K1 Li1 Se4 Ta1 Tl1 (I222, orthorhombic) by r2SCAN meta-GGA → frequency of the lowest Γ-point optical mode (negative values denote imaginary frequencies) 17.60 cm-1, direction-averaged optical dielectric constant 5.681, static refractive index n(0) averaged over directions 2.384
Hf1 Se6 Sn1 Zr1 (P312, trigonal) by optB88-vdW → frequency of the lowest Γ-point optical mode (negative values denote imaginary frequencies) 35.51 cm-1
GaBP2 (P-4m2), +2.4% biaxial strain in the (110) plane by DFT (PBEsol) → frequency of the lowest Γ-point optical mode (negative values denote imaginary frequencies) 165.0 cm-1
NaAgAl2S4 (I-4) by MACE-MPA-0+D3(BJ) (machine-learned potential) → frequency of the lowest Γ-point optical mode (negative values denote imaginary frequencies) 54.61 cm-1
ordered Sn0.6Ge0.1Si0.3 (R3m, rhombohedral) by PET-OMAD-S (machine-learned potential) → frequency of the lowest Γ-point optical mode (negative values denote imaginary frequencies) 16.24 cm-1
Br6 Li2 Rb1 Sb1 (R-3, rhombohedral) by DFT (PBEsol) → frequency of the lowest Γ-point optical mode (negative values denote imaginary frequencies) 39.64 cm-1, direction-averaged optical dielectric constant 3.471, static refractive index n(0) averaged over directions 1.863, extraordinary minus ordinary refractive index -0.272
Cl1 I1 (P21/c, monoclinic) by r2SCAN+D3(BJ) → frequency of the lowest Γ-point optical mode (negative values denote imaginary frequencies) 19.23 cm-1
Cu1 Eu1 F1 S1 (P4/nmm, tetragonal) by r2SCAN meta-GGA → frequency of the lowest Γ-point optical mode (negative values denote imaginary frequencies) 66.52 cm-1
Ag1 Cl6 Cu1 (R-3, rhombohedral) by DFT (PBEsol) → frequency of the lowest Γ-point optical mode (negative values denote imaginary frequencies) 57.37 cm-1
ordered Al0.75In0.25As (P-43m, cubic) by r2SCAN meta-GGA → frequency of the lowest Γ-point optical mode (negative values denote imaginary frequencies) 76.00 cm-1, direction-averaged optical dielectric constant 8.995, static refractive index n(0) averaged over directions 2.999, extraordinary minus ordinary refractive index 0.000
Ta2Se3 (P21/m), -3% biaxial strain in the (010) plane, other dimensions held by PET-OMat-S (machine-learned potential) → frequency of the lowest Γ-point optical mode (negative values denote imaginary frequencies) 68.25 cm-1
AuSn2 (R-3m), +1.5% shear strain between [11-20] and [0001] by optB88-vdW → frequency of the lowest Γ-point optical mode (negative values denote imaginary frequencies) 82.08 cm-1